formation of Ru(CH$_{2}$CHCHCH$_{2}$)(CO)$_{2}$* and CO* from Ru(CH$_{2}$CHCHCH$_{2}$)(CO)$_{3}$* on ruthenium (0001) precovered with CH$_{2}$CHCHCH$_{2}$ at an areal density of 1.9 × 10¹⁴ cm⁻², 1.59 nm² cell / rev-vdW-DF2 (remark: this method missed its lab check on clean surfaces' barriers) / apparent activation barrier, referenced to the gas-phase reactant -3.48 eV / ΔΔE_TS (covered − clean, each vs. gas phase) 0.05 eV
reaction Rh(C2H4)2(acac)* → Rh(C2H4)2* + acac* on Rh(111) precovered with 23.5 B per nm², 1.57 nm² cell, acac: acetylacetonate / RPBE//rev-vdW-DF2 (remark: the layer has a lower arrangement that the search missed; the surface itself rearranges; the search may have missed a lower arrangement of the layer; DFT didn't follow the whole path) / apparent activation barrier, referenced to the gas-phase reactant 0.29 eV / ΔΔE_TS (covered − clean, each vs. gas phase) -0.56 eV